Relaxed structures from a DFT study of Se on Si's site at the intrinsic stacking fault on (111) in SiC (F-43m)

They can include metastable forms, forms that only their symmetry keeps from distorting, and reference structures, such as a clean host or a free molecule. Many lattices were held, and may come from another functional. Learned potentials proposed many of the starting structures, and made any amorphous part.

A periodic cell with the fault and a point defect at one site (132 C, 1 Se and 131 Si atoms, net moment 1 μB), relaxed in r2SCAN:
264
Lattice="9.2362 -5.3325 0 0 10.6651 0 0 0 27.6685" pbc="T T T"
C 3.075 -0.076 1.797
C 1.472 2.7 1.797
C 4.684 2.704 1.8
C 7.696 -2.665 1.875
C 6.157 -0.001 1.875
C 9.234 -0.003 1.874
C 7.697 2.667 1.875
C 3.078 5.332 1.875
C 6.158 5.331 1.875
C 9.234 5.331 1.874
C 1.541 7.997 1.875
C 4.614 7.998 1.874
Se 3.08 1.778 2.419
Si 6.157 -3.555 2.51
Si 9.206 -3.573 2.518
Si 4.646 -0.906 2.519
Si 7.7 -0.892 2.513
Si 6.187 1.761 2.519
Si 7.693 4.441 2.513
Si 1.539 4.476 2.519
Si 4.619 4.478 2.52
Si 0.001 7.109 2.51
Si 3.078 7.114 2.513
Si 1.509 9.758 2.518
C 6.16 -3.554 4.396
C 1.544 -0.88 4.397
C 4.618 -0.88 4.398
C 7.701 -0.889 4.397
C 0.01 1.777 4.397
C 6.153 1.777 4.399
C 1.547 4.439 4.398
C 4.616 4.44 4.399
C 7.697 4.444 4.396
C 0.003 7.111 4.396
C 3.081 7.113 4.397
C 3.084 1.78 4.718
Si 7.698 -4.445 5.031
Si 3.081 -1.774 5.031
Si 6.163 -1.776 5.031
Si 7.702 0.887 5.032
Si 0.004 3.555 5.031
Si 6.159 3.555 5.031
Si 1.543 6.225 5.031
Si 4.619 6.226 5.032
Si -0.001 8.889 5.031
Si 1.521 0.878 5.089
Si 4.643 0.878 5.088
Si 3.082 3.582 5.089
C 7.699 -4.444 6.915
C 3.082 -1.773 6.915
C 6.164 -1.776 6.915
C 7.702 0.888 6.916
C 0.006 3.555 6.915
C 6.158 3.555 6.915
C 1.544 6.226 6.915
C 4.621 6.226 6.916
C 0.001 8.889 6.915
C 1.524 0.88 6.96
C 4.641 0.879 6.96
C 3.082 3.58 6.96
Si 4.623 -2.662 7.544
Si 7.702 -2.667 7.544
Si 7.699 2.666 7.544
Si 0.006 5.334 7.544
Si 6.158 5.334 7.544
Si 1.542 8.003 7.544
Si 3.082 0 7.561
Si 6.173 -0.005 7.565
Si 1.542 2.669 7.561
Si 4.623 2.669 7.56
Si 3.082 5.349 7.565
Si 9.228 5.328 7.564
C 4.622 -2.663 9.429
C 7.702 -2.666 9.429
C 3.082 0 9.441
C 6.169 -0.003 9.443
C 1.541 2.669 9.441
C 4.623 2.669 9.441
C 7.699 2.667 9.429
C 0.005 5.334 9.429
C 3.082 5.344 9.443
C 6.159 5.334 9.429
C 9.232 5.33 9.443
C 1.542 8.002 9.429
Si 6.161 -3.553 10.055
Si 1.54 -0.888 10.061
Si 4.624 -0.888 10.062
Si 7.705 -0.89 10.062
Si 0.001 1.778 10.061
Si 3.082 1.779 10.062
Si 6.162 1.778 10.061
Si 1.543 4.448 10.062
Si 4.621 4.448 10.061
Si 7.695 4.443 10.062
Si 0.003 7.112 10.055
Si 3.082 7.118 10.062
C 6.16 -3.554 11.94
C 1.541 -0.888 11.944
C 4.622 -0.888 11.944
C 7.702 -0.889 11.944
C 0.002 1.778 11.944
C 3.081 1.779 11.945
C 6.161 1.778 11.944
C 1.542 4.446 11.944
C 4.62 4.446 11.944
C 7.696 4.443 11.944
C 0.002 7.111 11.94
C 3.081 7.115 11.944
Si 7.698 -4.444 12.572
Si 3.081 -1.775 12.574
Si 6.161 -1.777 12.572
Si 1.541 0.89 12.573
Si 4.621 0.89 12.573
Si 7.7 0.889 12.572
Si 0.004 3.555 12.574
Si 3.081 3.557 12.573
Si 6.158 3.555 12.574
Si 1.542 6.224 12.572
Si 4.62 6.224 12.572
Si 0.001 8.888 12.572
C 7.698 -4.444 14.461
C 3.08 -1.776 14.463
C 6.159 -1.778 14.461
C 1.54 0.889 14.462
C 4.62 0.889 14.462
C 7.699 0.889 14.461
C 0.002 3.555 14.463
C 3.08 3.556 14.462
C 6.158 3.555 14.463
C 1.541 6.222 14.461
C 4.619 6.222 14.461
C 0.001 8.888 14.461
Si 6.158 -3.555 15.09
Si 1.54 -0.889 15.09
Si 4.62 -0.889 15.09
Si 7.698 -0.889 15.091
Si 0.001 1.777 15.09
Si 3.08 1.778 15.09
Si 6.159 1.777 15.09
Si 1.541 4.444 15.09
Si 4.619 4.444 15.09
Si 7.697 4.444 15.09
Si 0.001 7.11 15.09
Si 3.08 7.111 15.09
C 6.157 -3.556 16.979
C 1.539 -0.89 16.98
C 4.618 -0.89 16.979
C 7.697 -0.89 16.98
C 0 1.777 16.98
C 3.078 1.777 16.979
C 6.157 1.777 16.98
C 1.539 4.443 16.979
C 4.618 4.443 16.98
C 7.697 4.443 16.98
C 0 7.109 16.979
C 3.078 7.109 16.98
Si 6.157 -1.778 17.603
Si 1.539 0.888 17.603
Si 4.618 0.888 17.603
Si 7.696 0.888 17.603
Si 0 3.554 17.603
Si 3.078 3.554 17.603
Si 6.157 3.554 17.604
Si 1.539 6.22 17.603
Si 4.618 6.22 17.603
Si 7.696 6.22 17.603
Si 0 8.887 17.603
Si 3.078 8.887 17.603
C 6.155 -1.779 19.487
C 9.234 -1.779 19.488
C 1.538 0.887 19.487
C 4.616 0.887 19.487
C 7.695 0.887 19.487
C 3.077 3.553 19.487
C 6.156 3.553 19.488
C 9.235 3.553 19.487
C 1.537 6.219 19.487
C 4.616 6.219 19.487
C 7.695 6.22 19.487
C 3.077 8.885 19.488
Si 7.694 -2.668 20.113
Si 3.077 -0.002 20.112
Si 6.155 -0.002 20.112
Si 9.234 -0.002 20.113
Si 1.537 2.664 20.112
Si 4.616 2.664 20.112
Si 7.695 2.664 20.113
Si 3.077 5.33 20.111
Si 6.156 5.331 20.113
Si 9.235 5.331 20.112
Si 1.537 7.996 20.113
Si 4.616 7.996 20.113
C 7.693 -2.668 21.998
C 3.076 -0.003 21.997
C 6.153 -0.002 21.996
C 9.232 -0.002 21.999
C 1.536 2.664 21.997
C 4.616 2.664 21.998
C 7.695 2.664 21.999
C 3.076 5.329 21.996
C 6.156 5.331 21.999
C 9.234 5.331 21.997
C 1.536 7.995 21.998
C 4.615 7.995 21.999
Si 9.232 -3.557 22.62
Si 4.615 -0.892 22.62
Si 7.692 -0.89 22.621
Si 3.076 1.775 22.619
Si 6.156 1.776 22.621
Si 9.233 1.775 22.624
Si 1.536 4.442 22.62
Si 4.616 4.442 22.621
Si 7.696 4.443 22.621
Si 3.076 7.105 22.621
Si 6.155 7.108 22.624
Si 1.536 9.772 22.62
C 9.231 -3.556 24.507
C 4.615 -0.893 24.507
C 7.689 -0.888 24.507
C 3.076 1.775 24.506
C 6.157 1.777 24.507
C 9.234 1.775 24.513
C 1.534 4.443 24.507
C 4.618 4.443 24.507
C 7.699 4.444 24.507
C 3.076 7.102 24.507
C 6.155 7.108 24.513
C 1.537 9.771 24.507
Si 6.154 -1.779 25.136
Si 9.227 -1.776 25.123
Si 1.533 0.885 25.12
Si 4.619 0.885 25.121
Si 7.694 0.887 25.136
Si 3.076 3.557 25.121
Si 6.162 3.557 25.124
Si 9.234 3.553 25.136
Si 1.537 6.218 25.136
Si 4.616 6.219 25.136
Si 7.694 6.22 25.136
Si 3.076 8.878 25.123
C 6.154 -1.779 27.027
C 9.223 -1.773 27.009
C 1.532 0.884 27.009
C 4.62 0.885 27.011
C 7.694 0.888 27.028
C 3.076 3.558 27.011
C 6.167 3.56 27.011
C 1.537 6.218 27.027
C 4.617 6.219 27.028
C 7.695 6.221 27.027
C -0.001 8.886 27.027
C 3.077 8.873 27.009
Si 7.693 -2.668 27.65
Si 3.076 -0.014 27.584
Si 6.159 -0.003 27.648
Si 9.234 0 27.649
Si 1.527 2.67 27.584
Si 4.627 2.671 27.586
Si 7.697 2.664 27.65
Si 3.077 5.335 27.648
Si 6.156 5.333 27.65
Si 9.231 5.329 27.648
Si 1.537 7.996 27.65
Si 4.617 7.996 27.649

A periodic cell with the fault and a point defect at one site (132 C, 1 Se and 131 Si atoms, net moment 1 μB), relaxed in r2SCAN:
264
Lattice="9.2362 -5.3325 0 0 10.6651 0 0 0 27.6685" pbc="T T T"
C 1.279 2.812 1.767
C 9.233 -5.324 1.877
C 7.647 -2.662 1.872
C 3.11 -0.094 1.869
C 6.158 -0.002 1.877
C 9.207 0.038 1.871
C 4.717 2.684 1.871
C 7.705 2.68 1.877
C 3.068 5.327 1.877
C 6.153 5.33 1.875
C 1.538 8.001 1.875
C 4.608 7.983 1.876
Si 9.174 -3.546 2.496
Si 4.663 -0.929 2.524
Si 7.695 -0.889 2.504
Se 3.143 1.738 2.538
Si 6.215 1.757 2.525
Si 9.232 1.793 2.508
Si 7.693 4.447 2.509
Si 1.497 4.49 2.496
Si 4.617 4.479 2.519
Si 3.072 7.109 2.509
Si 6.141 7.105 2.508
Si 1.507 9.76 2.518
C 1.547 -0.892 4.394
C 4.634 -0.903 4.401
C 7.706 -0.894 4.393
C 0.008 1.776 4.385
C 6.179 1.771 4.402
C 1.545 4.437 4.384
C 4.626 4.44 4.395
C 7.703 4.441 4.393
C 0.01 7.109 4.394
C 3.084 7.106 4.393
C 6.163 7.103 4.394
C 3.13 1.75 4.491
Si 6.175 -1.791 5.03
Si 1.518 0.868 5.036
Si 7.718 0.881 5.03
Si 0.007 3.551 5.022
Si 3.087 3.585 5.037
Si 6.171 3.551 5.028
Si 1.547 6.22 5.023
Si 4.625 6.224 5.027
Si 7.702 6.216 5.023
Si 0.003 8.881 5.027
Si 3.089 8.879 5.027
Si 4.681 0.854 5.057
C 7.708 -4.448 6.907
C 3.089 -1.781 6.909
C 6.171 -1.784 6.912
C 1.553 0.887 6.91
C 4.64 0.878 6.926
C 7.711 0.883 6.912
C 3.089 3.548 6.91
C 0.01 3.551 6.907
C 6.168 3.551 6.909
C 1.55 6.216 6.907
C 4.627 6.217 6.909
C 0.01 8.884 6.909
Si 4.629 -2.67 7.538
Si 7.709 -2.671 7.539
Si 3.093 -0.008 7.54
Si 6.178 -0.01 7.549
Si 1.546 2.665 7.538
Si 4.633 2.661 7.54
Si 7.708 2.662 7.538
Si 0.012 5.328 7.539
Si 3.089 5.332 7.539
Si 6.168 5.329 7.537
Si 1.549 7.994 7.537
Si 0.007 10.66 7.539
C 4.628 -2.669 9.422
C 7.708 -2.67 9.423
C 0.011 -0.003 9.422
C 3.089 -0.003 9.423
C 6.171 -0.005 9.429
C 1.55 2.663 9.421
C 4.628 2.663 9.422
C 7.707 2.663 9.422
C 0.011 5.329 9.423
C 3.089 5.329 9.422
C 6.167 5.33 9.421
C 1.549 7.995 9.421
Si 6.167 -3.558 10.048
Si 1.549 -0.892 10.049
Si 0.01 1.775 10.049
Si 3.088 1.774 10.049
Si 1.549 4.441 10.049
Si 4.628 4.441 10.049
Si 7.706 4.441 10.048
Si 0.01 7.107 10.048
Si 3.088 7.107 10.048
Si 4.628 -0.892 10.05
Si 7.709 -0.893 10.052
Si 6.168 1.774 10.05
C 6.164 -3.557 11.933
C 1.546 -0.891 11.933
C 4.625 -0.891 11.934
C 7.705 -0.891 11.936
C 0.007 1.776 11.934
C 3.086 1.776 11.933
C 6.165 1.776 11.934
C 1.547 4.442 11.934
C 4.625 4.442 11.933
C 7.704 4.442 11.933
C 0.007 7.108 11.933
C 3.085 7.108 11.933
Si 7.703 -4.445 12.565
Si 3.085 -1.779 12.565
Si 6.164 -1.779 12.565
Si 1.546 0.887 12.565
Si 4.624 0.887 12.565
Si 7.703 0.887 12.565
Si 0.007 3.553 12.566
Si 3.085 3.553 12.565
Si 6.164 3.554 12.565
Si 1.545 6.22 12.565
Si 4.624 6.22 12.564
Si 0.006 8.886 12.565
C 7.7 -4.444 14.455
C 3.081 -1.778 14.455
C 6.16 -1.778 14.455
C 1.542 0.888 14.455
C 4.621 0.888 14.455
C 7.7 0.888 14.455
C 0.003 3.554 14.456
C 3.082 3.555 14.455
C 6.16 3.555 14.455
C 1.542 6.221 14.455
C 4.621 6.221 14.455
C 0.003 8.887 14.455
Si 6.159 -3.555 15.085
Si 1.541 -0.889 15.085
Si 4.62 -0.889 15.085
Si 7.699 -0.889 15.085
Si 0.002 1.777 15.085
Si 3.081 1.777 15.085
Si 6.16 1.778 15.085
Si 1.542 4.444 15.085
Si 4.62 4.444 15.085
Si 7.699 4.444 15.085
Si 0.002 7.11 15.085
Si 3.081 7.11 15.085
C 6.155 -3.554 16.976
C 9.234 -3.554 16.976
C 1.537 -0.888 16.976
C 4.616 -0.888 16.975
C 7.695 -0.888 16.975
C 3.076 1.779 16.975
C 6.155 1.779 16.975
C 9.234 1.779 16.976
C 1.537 4.445 16.976
C 4.616 4.445 16.976
C 7.695 4.445 16.976
C 3.077 7.111 16.976
Si 7.694 -4.443 17.601
Si 3.076 -1.776 17.602
Si 6.155 -1.776 17.601
Si 9.234 -1.776 17.601
Si 1.536 0.89 17.601
Si 4.615 0.89 17.601
Si 7.694 0.89 17.601
Si 3.076 3.556 17.601
Si 6.155 3.556 17.601
Si 9.234 3.556 17.601
Si 1.537 6.223 17.601
Si 4.615 6.223 17.601
C 6.151 -1.775 19.486
C 9.23 -1.775 19.486
C 1.532 0.891 19.487
C 4.61 0.892 19.485
C 7.69 0.891 19.486
C 3.072 3.558 19.487
C 6.151 3.557 19.487
C 9.23 3.557 19.487
C 1.533 6.224 19.487
C 4.612 6.224 19.487
C 7.69 6.223 19.487
C 3.072 8.89 19.487
Si 7.689 -2.664 20.113
Si 3.071 0.003 20.113
Si 6.149 0.003 20.111
Si 9.229 0.003 20.113
Si 1.532 2.669 20.113
Si 4.61 2.669 20.113
Si 7.69 2.669 20.114
Si 3.072 5.335 20.114
Si 6.15 5.335 20.114
Si 9.229 5.335 20.114
Si 1.532 8.002 20.114
Si 4.611 8.002 20.114
C 7.685 -2.662 21.999
C 3.067 0.004 22
C 6.143 0.006 21.996
C 9.225 0.005 21.999
C 1.528 2.671 22
C 4.606 2.671 22
C 7.686 2.67 22.001
C 3.068 5.337 22.001
C 6.146 5.336 22.001
C 9.225 5.336 22.001
C 1.529 8.003 22.002
C 4.607 8.003 22.001
Si 9.224 -3.551 22.625
Si 4.606 -0.884 22.624
Si 7.681 -0.882 22.619
Si 3.067 1.782 22.625
Si 6.145 1.782 22.624
Si 9.225 1.782 22.627
Si 1.528 4.449 22.625
Si 4.606 4.448 22.627
Si 7.685 4.448 22.627
Si 3.068 7.115 22.627
Si 6.146 7.114 22.627
Si 1.528 9.781 22.627
C 9.221 -3.549 24.512
C 4.602 -0.883 24.513
C 7.673 -0.878 24.501
C 3.064 1.783 24.514
C 6.142 1.784 24.513
C 9.222 1.783 24.515
C 4.604 4.449 24.516
C 7.683 4.449 24.516
C 1.524 4.45 24.512
C 3.065 7.115 24.516
C 6.143 7.115 24.515
C 1.525 9.782 24.515
Si 6.141 -1.771 25.136
Si 9.209 -1.764 25.12
Si 1.524 0.896 25.136
Si 4.604 0.894 25.133
Si 7.681 0.896 25.136
Si 3.063 3.561 25.136
Si 6.144 3.561 25.138
Si 9.222 3.56 25.141
Si 1.525 6.226 25.14
Si 4.605 6.227 25.141
Si 7.683 6.228 25.141
Si 3.064 8.892 25.137
C 7.684 -4.437 27.03
C 6.136 -1.77 27.025
C 9.194 -1.755 26.992
C 1.525 0.899 27.032
C 4.606 0.894 27.031
C 7.678 0.9 27.025
C 3.06 3.558 27.033
C 6.146 3.563 27.032
C 9.224 3.562 27.03
C 1.525 6.226 27.03
C 4.604 6.225 27.03
C 3.064 8.89 27.032
Si 3.066 0.003 27.621
Si 9.214 0.012 27.649
Si 1.486 2.694 27.611
Si 4.608 2.672 27.622
Si 7.674 -2.656 27.65
Si 6.15 0.002 27.655
Si 7.688 2.672 27.656
Si 3.065 5.337 27.656
Si 6.145 5.341 27.655
Si 9.222 5.338 27.656
Si 1.524 8.002 27.655
Si 4.607 8.001 27.656

A periodic cell with the fault and a point defect at one site (132 C, 1 Se and 131 Si atoms), relaxed in r2SCAN:
264
Lattice="9.2362 -5.3325 0 0 10.6651 0 0 0 27.6685" pbc="T T T"
Si 1.536 2.667 -0.001
C 3.053 -0.147 1.808
C 4.732 2.76 1.808
C 7.693 -2.669 1.878
C 6.166 -0.006 1.866
C 1.489 2.695 1.855
C 7.715 2.667 1.878
C -0.001 5.336 1.878
C 3.073 5.336 1.877
C 6.168 5.337 1.877
C 9.23 5.335 1.877
C 1.54 7.986 1.877
C 4.626 7.981 1.877
Si 6.167 -3.556 2.506
Si 4.649 -0.911 2.516
Si 7.705 -0.894 2.499
Si 0.009 1.784 2.501
Si 6.191 1.761 2.516
Si 1.538 4.432 2.501
Si 7.698 4.443 2.508
Si 4.618 4.496 2.504
Si 0.005 7.102 2.506
Si 3.079 7.109 2.507
Si 1.493 9.749 2.504
Se 3.459 1.557 2.662
C 9.227 -3.554 4.393
C 1.537 -0.885 4.392
C 4.615 -0.901 4.402
C 7.694 -0.888 4.392
C 6.166 1.786 4.402
C 4.613 4.443 4.391
C 7.695 4.445 4.394
C 1.533 4.45 4.393
C 0 7.112 4.394
C 3.076 7.11 4.394
C 6.156 7.108 4.394
C 3.051 1.793 4.556
Si 6.159 -1.783 5.027
Si 1.491 0.881 5.049
Si 4.647 0.871 5.037
Si 7.702 0.89 5.027
Si 0 3.555 5.021
Si 3.061 3.6 5.049
Si 6.161 3.557 5.026
Si 9.229 3.552 5.024
Si 1.536 6.225 5.02
Si 4.616 6.228 5.024
Si 7.691 6.221 5.02
Si 3.078 8.883 5.026
C 6.16 -1.779 6.912
C 1.535 0.883 6.925
C 4.628 0.883 6.925
C 7.698 0.886 6.912
C 0.001 3.554 6.909
C 3.082 3.561 6.925
C 6.156 3.556 6.911
C 9.234 3.554 6.91
C 1.54 6.222 6.909
C 4.618 6.223 6.91
C 7.697 6.22 6.91
C 3.077 8.887 6.911
Si 4.618 -2.665 7.537
Si 7.698 -2.668 7.538
Si 3.081 -0.003 7.542
Si 6.164 -0.004 7.547
Si 1.538 2.667 7.54
Si 4.622 2.665 7.543
Si 7.695 2.664 7.537
Si 0.001 5.331 7.538
Si 3.08 5.339 7.546
Si 6.156 5.333 7.538
Si 9.231 5.327 7.546
Si 1.538 7.999 7.538
C 4.618 -2.666 9.423
C 7.697 -2.668 9.424
C 3.078 -0.001 9.427
C 6.161 -0.003 9.43
C 1.539 2.666 9.426
C 4.618 2.666 9.427
C 7.696 2.665 9.423
C 0.001 5.331 9.424
C 3.078 5.335 9.428
C 6.157 5.332 9.424
C 9.233 5.331 9.428
C 1.538 7.999 9.424
Si 6.157 -3.556 10.05
Si 4.619 -0.889 10.052
Si 7.699 -0.891 10.053
Si -0.001 1.776 10.052
Si 3.079 1.777 10.052
Si 6.158 1.776 10.052
Si 1.539 4.444 10.052
Si 4.618 4.444 10.052
Si 7.695 4.442 10.052
Si 0 7.109 10.05
Si 3.078 7.112 10.052
Si 1.539 9.776 10.052
C 4.617 -0.89 11.937
C 7.697 -0.89 11.937
C -0.001 1.777 11.937
C 3.078 1.777 11.937
C 6.157 1.777 11.937
C 1.539 4.443 11.937
C 4.617 4.444 11.937
C 7.695 4.443 11.937
C -0.001 7.109 11.936
C 3.078 7.111 11.937
C 6.157 7.109 11.936
C 1.538 9.776 11.937
Si 3.078 -1.778 12.568
Si 6.157 -1.778 12.568
Si 1.538 0.888 12.568
Si 4.617 0.888 12.567
Si 7.696 0.888 12.568
Si 0 3.554 12.568
Si 3.078 3.554 12.568
Si 6.156 3.554 12.568
Si 9.235 3.554 12.567
Si 1.539 6.221 12.567
Si 4.617 6.221 12.567
Si 7.696 6.22 12.567
C 6.156 -1.778 14.457
C 9.235 -1.778 14.458
C 1.538 0.888 14.457
C 4.617 0.888 14.457
C 7.695 0.888 14.457
C 3.077 3.554 14.457
C 6.156 3.554 14.457
C 9.234 3.554 14.457
C 1.538 6.221 14.457
C 4.616 6.221 14.457
C 7.695 6.22 14.457
C 3.077 8.887 14.458
Si 9.234 -3.556 15.087
Si 4.616 -0.889 15.087
Si 7.695 -0.89 15.087
Si 3.077 1.777 15.087
Si 6.156 1.777 15.087
Si 9.234 1.777 15.087
Si 1.538 4.443 15.087
Si 4.616 4.443 15.087
Si 7.695 4.443 15.087
Si 3.077 7.109 15.087
Si 6.155 7.109 15.087
Si 1.537 9.776 15.087
C 9.233 -3.556 16.977
C 4.615 -0.889 16.977
C 7.694 -0.89 16.977
C 3.076 1.777 16.977
C 6.155 1.777 16.977
C 9.233 1.777 16.977
C 1.536 4.443 16.977
C 4.615 4.443 16.977
C 7.694 4.443 16.977
C 3.076 7.109 16.977
C 6.154 7.109 16.977
C 1.536 9.776 16.977
Si 6.154 -1.778 17.603
Si 9.233 -1.778 17.603
Si 1.536 0.888 17.603
Si 4.615 0.888 17.603
Si 7.694 0.888 17.603
Si 3.076 3.554 17.602
Si 6.154 3.554 17.603
Si 9.233 3.554 17.603
Si 1.536 6.221 17.603
Si 4.615 6.221 17.603
Si 7.694 6.221 17.603
Si 3.076 8.887 17.603
C 6.154 -1.778 19.487
C 9.233 -1.778 19.487
C 1.536 0.888 19.487
C 4.615 0.888 19.487
C 7.693 0.888 19.487
C 3.075 3.554 19.487
C 6.154 3.554 19.488
C 9.233 3.554 19.487
C 1.536 6.221 19.487
C 4.615 6.22 19.487
C 7.694 6.221 19.487
C 3.076 8.887 19.488
Si 7.693 -2.667 20.115
Si 3.075 -0.001 20.114
Si 6.154 -0.001 20.114
Si 9.233 -0.001 20.115
Si 1.536 2.666 20.114
Si 4.615 2.666 20.114
Si 7.694 2.666 20.115
Si 3.075 5.331 20.114
Si 6.154 5.332 20.115
Si 9.233 5.332 20.114
Si 1.536 7.998 20.115
Si 4.615 7.998 20.115
C 7.693 -2.667 22
C 3.075 -0.001 22
C 6.154 -0.001 21.999
C 9.232 0 22
C 1.536 2.666 22
C 4.615 2.665 22
C 7.694 2.666 22.001
C 3.075 5.331 21.999
C 6.154 5.332 22.001
C 9.234 5.332 21.999
C 1.536 7.998 22.001
C 4.615 7.998 22.001
Si 9.232 -3.555 22.626
Si 4.615 -0.889 22.626
Si 7.693 -0.889 22.627
Si 3.075 1.777 22.626
Si 6.154 1.776 22.626
Si 9.233 1.777 22.628
Si 1.535 4.444 22.626
Si 4.615 4.443 22.627
Si 7.695 4.444 22.626
Si 3.075 7.107 22.626
Si 6.155 7.109 22.628
Si 1.536 9.776 22.627
C 9.232 -3.554 24.511
C 1.538 -0.889 24.513
C 4.616 -0.89 24.512
C 7.692 -0.888 24.511
C 3.076 1.777 24.511
C 6.155 1.777 24.512
C 9.234 1.777 24.514
C 1.535 4.444 24.51
C 4.616 4.442 24.513
C 7.698 4.445 24.511
C 3.076 7.105 24.511
C 6.155 7.109 24.514
Si 7.696 -4.443 25.142
Si 6.155 -1.779 25.141
Si 9.232 -1.777 25.14
Si 1.534 0.892 25.136
Si 4.616 0.888 25.134
Si 7.695 0.888 25.141
Si 3.072 3.555 25.136
Si 6.162 3.556 25.133
Si 1.537 6.219 25.141
Si 4.617 6.219 25.141
Si 0 8.887 25.141
Si 3.078 8.881 25.133
C 7.698 -4.443 27.03
C 6.156 -1.779 27.027
C 9.232 -1.776 27.02
C 1.534 0.892 27.023
C 4.614 0.89 27.03
C 7.696 0.889 27.027
C 3.072 3.556 27.022
C 6.17 3.557 27.018
C 1.538 6.218 27.03
C 4.618 6.217 27.029
C 0.003 8.888 27.029
C 3.082 8.874 27.018
Si 3.062 -0.011 27.605
Si 4.618 2.684 27.605
Si 7.699 -2.664 27.659
Si 0.001 0 27.658
Si 6.163 -0.004 27.653
Si 9.234 -0.004 27.659
Si 7.703 2.664 27.657
Si 3.078 5.33 27.658
Si 6.16 5.333 27.655
Si 1.539 7.995 27.655
Si 4.622 7.993 27.657
